wurtzite AlN (space group P63mc), Re on Al's site, net spin 1 μB at charge +1 and 0 μB at charge 0 | HSE06 hybrid DFT (remark: such barriers missed their lab check, and real ones can be far lower) | classical activation energy for electron capture at charge +1, from the CC diagram: 1.29 eV | Marcus activation energy for electron capture by the defect in charge state +1: 0.97 eV | Marcus-theory energy barrier to hole capture, initial charge 0: 2.18 eV
rutile SnO2 (space group P42/mnm), Ru on Sn's site, net spin 3 μB at charge +1 and 2 μB at charge 0 | HSE06 hybrid DFT (remark: such barriers missed their lab check, and real ones can be far lower) | classical activation energy for electron capture at charge +1, from the CC diagram: 0.23 eV | Marcus activation energy for electron capture by the defect in charge state +1: 0.24 eV | classical hole capture barrier at charge 0 from the configuration coordinate diagram: 0.18 eV | Marcus-theory energy barrier to hole capture, initial charge 0: 0.17 eV
beta-trisilicon tetranitride (space group P6₃/m), Tc incorporated on the Si sublattice (TcSi), net magnetization 0 μB (q = -1), 1 μB (q = -2) | HSE06 hybrid DFT (remark: the carrier changes its orbital on the way; from an extrapolated curve; such barriers missed their lab check, and real ones can be far lower) | classical activation energy for electron capture at charge -1, from the CC diagram: 0.02 eV
hexagonal La2O3 (space group P-3m1), Ti on La's site, net spin 1 μB at charge 0 and 0 μB at charge -1, in a metastable form at charge 0 | HSE06 hybrid DFT (remark: the spin is unsure; a lower electronic state was found; one vibration describes it poorly; such barriers missed their lab check, and real ones can be far lower) | classical activation energy for electron capture at charge 0, from the CC diagram: 0.16 eV | Marcus activation energy for electron capture by the defect in charge state 0: 0.07 eV
diamond cubic elemental silicon, substitutional Pt impurity neighboring the Li interstitial (Pt_Si–Liᵢ), net magnetization 1 μB (q = 0), 2 μB (q = -1) | DD-r2SCAN (remark: the spin is unsure; such barriers missed their lab check, and real ones can be far lower) | classical activation energy for electron capture at charge 0, from the CC diagram: 0.09 eV | Marcus activation energy for electron capture by the defect in charge state 0: 0.09 eV | Marcus-theory energy barrier to hole capture, initial charge -1: 1.49 eV
cubic gallium monoarsenide, antisite As on the Ga sublattice neighboring a Ga vacancy defect (AsGa–VGa), net magnetization 2 μB (q = +1), 1 μB (q = 0) | HISS (remark: the same atoms are lower as another defect; the spin is unsure; from an extrapolated curve; such barriers missed their lab check, and real ones can be far lower) | classical activation energy for electron capture at charge +1, from the CC diagram: 1.40 eV | classical hole capture barrier at charge 0 from the configuration coordinate diagram: 0.01 eV
wurtzite GaN (space group P63mc), Fe on Ga's site next to interstitial N, net spin 4 μB at charge +2 and 3 μB at charge +1 | HISS (remark: may be a broken-symmetry spin state; such barriers missed their lab check, and real ones can be far lower) | classical hole capture barrier at charge +1 from the configuration coordinate diagram: 0.08 eV | Marcus-theory energy barrier to hole capture, initial charge +1: 0.09 eV
cubic magnesium monoxide (space group Fm3̄m), Pt incorporated on the Mg sublattice (PtMg), net magnetization 1 μB (q = -1), 0 μB (q = -2) | r2SCAN meta-GGA (remark: one vibration describes it poorly; from an extrapolated curve; such barriers missed their lab check, and real ones can be far lower) | classical hole capture barrier at charge -2 from the configuration coordinate diagram: 1.79 eV
alpha-Al2O3 (space group R-3c), Hf on Al's site next to interstitial H, net spin 0 μB at charge +2 and 1 μB at charge +1, in a metastable form at charge +1 | r2SCAN meta-GGA (remark: one charge is never the lowest (negative U); the pair isn't bound at some charges; from an extrapolated curve; such barriers missed their lab check, and real ones can be far lower) | classical activation energy for electron capture at charge +2, from the CC diagram: 0.01 eV | Marcus activation energy for electron capture by the defect in charge state +2: 0.01 eV
4H-carborundum (space group P6₃mc), S incorporated on the C sublattice neighboring the H interstitial (S_C–Hᵢ), at a cubic (k) C lattice site, total spin moment 0 μB in the +3 charge state and 1 μB in the +2 charge state | r2SCAN meta-GGA (remark: a lower electronic state was found; it has rearranged away from the named sites; one charge is never the lowest (negative U); the pair isn't bound at some charges; one vibration describes it poorly; such barriers missed their lab check, and real ones can be far lower) | classical hole capture barrier at charge +2 from the configuration coordinate diagram: 0.35 eV
quartz (silicon(IV) oxide) (space group P3₂21), S incorporated on the O sublattice neighboring the H interstitial (S_O–Hᵢ), spin magnetic moments of 1 and 0 μB in charge states +2 and +1, respectively, metastable in charge state +1 | r2SCAN meta-GGA (remark: the same atoms are lower as another defect; the pair isn't bound at some charges; one charge would lose its carrier to a band; such barriers missed their lab check, and real ones can be far lower) | classical hole capture barrier at charge +1 from the configuration coordinate diagram: 0.55 eV
tetragonal strontium titanium trioxide (space group I4/mcm), Cu incorporated on the Ti sublattice (CuTi), net magnetization 1 μB (q = +2), 0 μB (q = +1) | r2SCAN meta-GGA (remark: depends on the cell's size; may include a distortion of the host itself; such barriers missed their lab check, and real ones can be far lower) | classical activation energy for electron capture at charge +2, from the CC diagram: 0.50 eV
zinc-blende GaP (space group F-43m), Ta on Ga's site, net spin 0 μB at charge +2 and 1 μB at charge +1 | r2SCAN meta-GGA (remark: such barriers missed their lab check, and real ones can be far lower) | classical hole capture barrier at charge +1 from the configuration coordinate diagram: 0.00 eV | Marcus-theory energy barrier to hole capture, initial charge +1: 0.00 eV
monoclinic indium gallium zinc oxide (space group P2/m), Sn incorporated on the Ga sublattice neighboring a Zn vacancy defect (SnGa–VZn), ordered-cation model, N↑ − N↓ equivalent to 1 μB at q = 0 and 0 μB at q = -1 | r2SCAN meta-GGA (remark: one charge is never the lowest (negative U); such barriers missed their lab check, and real ones can be far lower) | classical activation energy for electron capture at charge 0, from the CC diagram: 0.64 eV
cubic zinc monoselenide, Zn vacancy defect (VZn), spin magnetic moments of 0 and 1 μB in charge states 0 and -1, respectively, metastable in charge state -1 | r2SCAN meta-GGA (remark: the spin is unsure; one vibration describes it poorly; one charge would lose its carrier to a band; such barriers missed their lab check, and real ones can be far lower) | classical activation energy for electron capture at charge 0, from the CC diagram: 0.00 eV
zinc-blende indium monophosphide (space group F4̄3m), Sb incorporated on the In sublattice (SbIn), net magnetization 0 μB (q = +2), 1 μB (q = +1) | r2SCAN meta-GGA (remark: from an extrapolated curve; such barriers missed their lab check, and real ones can be far lower) | classical activation energy for electron capture at charge +2, from the CC diagram: 0.05 eV
monoclinic zirconium(IV) oxide, C incorporated on the O sublattice (CO), on O bonded to 3 Zr at 2.09 Å on average, magnetization 2 μB per cell at charge +2 and 1 μB per cell at charge +1, not the lowest-energy form at charge +2 | HISS (remark: one charge is never the lowest (negative U); such barriers missed their lab check, and real ones can be far lower) | classical activation energy for electron capture at charge +2, from the CC diagram: 0.82 eV | Marcus activation energy for electron capture by the defect in charge state +2: 0.66 eV
cubic Y2O3 (space group Ia-3), N on O's site, net spin 1 μB at charge +4 and 2 μB at charge +3, in a metastable form at charge +3 | HSE06 hybrid DFT (remark: it has rearranged away from the named sites; one charge is never the lowest (negative U); a lower electronic state was found; the host also self-traps holes; such barriers missed their lab check, and real ones can be far lower) | classical hole capture barrier at charge +3 from the configuration coordinate diagram: 0.91 eV | Marcus-theory energy barrier to hole capture, initial charge +3: 0.78 eV
bixbyite diindium trioxide, Tc incorporated on the In sublattice (TcIn), on In bonded to 6 O at 2.19 Å on average, magnetization 2 μB per cell at charge +2 and 3 μB per cell at charge +1, not the lowest-energy form at charge +1 | HISS (remark: such barriers missed their lab check, and real ones can be far lower) | classical activation energy for electron capture at charge +2, from the CC diagram: 0.02 eV | Marcus activation energy for electron capture by the defect in charge state +2: 0.04 eV
monoclinic hafnium(IV) oxide, H interstitial neighboring an O self-interstitial (Hᵢ–Oᵢ), spin magnetic moments of 0 and 1 μB in charge states +1 and 0, respectively, metastable in charge state 0 | DD-r2SCAN (remark: a lower electronic state was found; one charge is never the lowest (negative U); from an extrapolated curve; such barriers missed their lab check, and real ones can be far lower) | classical activation energy for electron capture at charge +1, from the CC diagram: 0.01 eV | Marcus activation energy for electron capture by the defect in charge state +1: 0.00 eV
rutile (titanium(IV) oxide), Rh incorporated on the Ti sublattice (RhTi), net magnetization 3 μB (q = +2), 2 μB (q = +1) | HSE06 hybrid DFT (remark: depends on the cell's size; the host also self-traps holes; from an extrapolated curve; such barriers missed their lab check, and real ones can be far lower) | classical hole capture barrier at charge +1 from the configuration coordinate diagram: 0.10 eV | Marcus-theory energy barrier to hole capture, initial charge +1: 0.06 eV
hafnium zirconate (space group Pc), Sr incorporated on the Hf sublattice (SrHf), net magnetization 2 μB (q = +2), 1 μB (q = +1) | HISS (remark: the same atoms are lower as another defect; the host also self-traps holes; such barriers missed their lab check, and real ones can be far lower) | classical hole capture barrier at charge +1 from the configuration coordinate diagram: 0.02 eV | Marcus-theory energy barrier to hole capture, initial charge +1: 0.03 eV
zinc-blende SiGe (space group F4̄3m), germanium divacancy (VGe–VGe), ordered alloy, total magnetic moment 1 μB for q = -1 and 0 μB for q = -2 | r2SCAN meta-GGA (remark: the same atoms are lower as another defect; from an extrapolated curve; such barriers missed their lab check, and real ones can be far lower) | classical activation energy for electron capture at charge -1, from the CC diagram: 0.03 eV
CaF2 (space group Fm-3m), Y on Ca's site, net spin 1 μB at charge 0 and 0 μB at charge -1, in a metastable form at charge 0 | HSE06 hybrid DFT (remark: one charge is never the lowest (negative U); such barriers missed their lab check, and real ones can be far lower) | classical activation energy for electron capture at charge 0, from the CC diagram: 0.02 eV | Marcus activation energy for electron capture by the defect in charge state 0: 0.02 eV
ZrSiO4 (space group I41/amd), vacancy of Zr, net spin 1 μB at charge +1 and 0 μB at charge 0 | DD-r2SCAN (remark: the carrier changes its orbital on the way; from an extrapolated curve; such barriers missed their lab check, and real ones can be far lower) | classical hole capture barrier at charge 0 from the configuration coordinate diagram: 0.02 eV
zincite (zinc monoxide), N incorporated on the O sublattice neighboring the H interstitial (N_O–Hᵢ), spin magnetic moments of 1 and 0 μB in charge states +1 and 0, respectively, metastable in charge state 0 | DD-r2SCAN (remark: the carrier changes its orbital on the way; one vibration describes it poorly; such barriers missed their lab check, and real ones can be far lower) | classical activation energy for electron capture at charge +1, from the CC diagram: 0.86 eV | Marcus activation energy for electron capture by the defect in charge state +1: 0.49 eV | Marcus-theory energy barrier to hole capture, initial charge 0: 0.00 eV
cubic gallium(III) antimonide, Ti incorporated on the Ga sublattice (TiGa), net magnetization 1 μB (q = 0), 2 μB (q = -1) | r2SCAN meta-GGA (remark: such barriers missed their lab check, and real ones can be far lower) | classical activation energy for electron capture at charge 0, from the CC diagram: 0.00 eV | Marcus activation energy for electron capture by the defect in charge state 0: 0.00 eV | Marcus-theory energy barrier to hole capture, initial charge -1: 0.70 eV
quartz-type germanium(IV) oxide, B incorporated on the Ge sublattice (BGe), net magnetization 1 μB (q = 0), 0 μB (q = -1) | HSE06 hybrid DFT (remark: the carrier changes its orbital on the way; one vibration describes it poorly; such barriers missed their lab check, and real ones can be far lower) | classical activation energy for electron capture at charge 0, from the CC diagram: 0.60 eV
beta-gallium sesquioxide (space group C2/m), N incorporated on the O sublattice neighboring a Ga vacancy defect (NO–VGa), CN(Ga site) = 4 O at 1.84 Å on average, CN(O site) = 3 Ga at 1.87 Å on average, total moment 0 μ_B in the +2 charge state and 1 μ_B in the +1 charge state | DD-r2SCAN (remark: one charge is never the lowest (negative U); the same atoms are lower as another defect; it has rearranged away from the named sites; the host also self-traps holes; such barriers missed their lab check, and real ones can be far lower) | classical hole capture barrier at charge +1 from the configuration coordinate diagram: 0.36 eV | Marcus-theory energy barrier to hole capture, initial charge +1: 0.30 eV
diamond-cubic Ge (space group Fd-3m), Si on Ge's site next to a vacancy of Ge, net spin 2 μB at charge -2 and 1 μB at charge -3 | HISS (remark: the spin is unsure; the pair isn't bound at some charges; such barriers missed their lab check, and real ones can be far lower) | classical activation energy for electron capture at charge -2, from the CC diagram: 0.04 eV | Marcus activation energy for electron capture by the defect in charge state -2: 0.06 eV
zinc-blende ZnS (space group F-43m), Pb on Zn's site, net spin 0 μB at charge +2 and 1 μB at charge +1 | r2SCAN meta-GGA (remark: such barriers missed their lab check, and real ones can be far lower) | classical activation energy for electron capture at charge +2, from the CC diagram: 1.83 eV | classical hole capture barrier at charge +1 from the configuration coordinate diagram: 0.06 eV | Marcus-theory energy barrier to hole capture, initial charge +1: 0.06 eV
cubic red copper oxide (space group Pn3̄m), Cl incorporated on the O sublattice (ClO), spin magnetic moments of 1 and 0 μB in charge states 0 and -1, respectively, metastable in charge state 0 | HISS (remark: it has rearranged away from the named sites; one charge is never the lowest (negative U); one vibration describes it poorly; from an extrapolated curve; such barriers missed their lab check, and real ones can be far lower) | classical hole capture barrier at charge -1 from the configuration coordinate diagram: 0.66 eV